Computed values

[PBEsol] SiGe (I212121): volume per atom = 21.4 A^3/atom